DFT results

PBE0@PBE run on tetragonal ordered Hf0.5Zr0.5O2 [I4_1/a], (110) surface plane, 7.1 Å film finished: ionization potential = 7.39 eV
DFT-PBE run on rhombohedral InGaAsBi [R3m] (remark: doubtful: it includes the strain energy of another functional's geometry) finished: formation enthalpy = -0.12 eV atom⁻¹